First-principles data

rev-vdW-DF2 run on HCO* on O-precovered Mo(110), 10.7 O nm⁻², 1.12 nm² cell (remark: this method missed its lab check on clean surfaces; the layer has a lower arrangement that the search missed) finished: ΔE_form with CH4, H2O and H2 gases as the energy reference = 0.64 eV, change in E_ads with respect to the pristine surface (positive = less strongly bound) = 0.45 eV
r2SCAN-D4/SMD//B3LYP-D4 run on aqueous SiF3-OSi(OH)3 + NH2O⁻ reaction (Si–O cleavage, SiO2 cluster model), 3 further explicit waters, etchant at 1 mol/L, associative path (remark: this method missed its lab check; the change with temperature is unreliable) finished: decadic logarithm of the Eyring–Polanyi rate per bond in s⁻¹ at 80 °C with etchant at 1 mol dm⁻³ = 5.1
harmonic transition-state theory on optB88-vdW//rev-vdW-DF2 run on the reaction Al(C2H5)2Cl* → Al(C2H5)2* + Cl* on Al/Sc-terminated Al3Sc(111) (remark: the same calculation in rev-vdW-DF2 missed its lab check on barriers; no saddle was found on the path) finished: 200 °C forward rate constant, log10(k/s⁻¹) = 11.5, 300 °C forward rate constant, log10(k/s⁻¹) = 11.9, 400 °C forward rate constant, log10(k/s⁻¹) = 12.1, log10 of the site-normalized backward rate constant in s⁻¹ at unit coverages, 300 °C = 11.6, log10 of the reaction probability per gas-surface collision at 300 °C = 0.0
HSE06 ΔSCF on r2SCAN geometries run on 4H-SiC (space group P63mc), interstitial C, 4H polytype, charge +2, on the C site with 4 Si at 1.89 Å, atom: Si with 4 C at 1.84 to 1.89 Å, 1.9 Å from the defect (remark: such values missed their lab check; the frozen core may make Si's shifts 10 to 20% too large) finished: Si 2p core-level shift relative to the same site in the perfect crystal = 1.34 eV, Si 2p core-level shift with respect to the site-averaged pristine bulk value = 1.32 eV
r2SCAN ΔSCF on r2SCAN+rVV10 geometries run on clean surface of InGaZnO4 in the amorphous phase, surface Zn atom (bonded to 3 O, and to Cl of the adsorbate; 1.6 Å below the adsorbate-free surface's top heavy atom) beside intact adsorbed AlMe2Cl, coverage 0.86 per nm² (remark: its lab check passed, but had no case like this; one small patch, and a learned potential made the glass; its calibration, in a metal, may not carry over; at best metastable, as a reacted form is lower) finished: Zn 2p3/2 XPS binding energy referred to the vacuum level of the surface before adsorption and calibrated to a single measured peak = 1027.52 eV
DFT (PBEsol) run on Ge(100)-(2×1), with one H on each dimer atom, band of the Ge-H stretch of GeH bonded to three Ge (one mode per cell) at the reacting site before the step Ge-H* + SiMe3(NMe2) → Ge-NMe2* + SiHMe3, 1.3 nm² cell finished: ν̃_harm = 1997 cm^-1
r2SCAN+rVV10//rev-vdW-DF2 run on the reaction Al(acac)Cl* → Al(acac)* + Cl* on Al-terminated θ-CuAl2(001), acac: acetylacetonate (remark: this method puts whole depositions too far uphill; the surface itself rearranges) finished: reaction energy for separately adsorbed reactants and products = 0.93 eV
rev-vdW-DF2 run on SiIOC(CH3)(CHC(CH3)(O)) adsorbed on Si-terminated IrSi(011) (axes b < a < c) (remark: this method missed its lab check) finished: formation energy with respect to gaseous CH4, H2O, SiH4, HI and H2 = 0.73 eV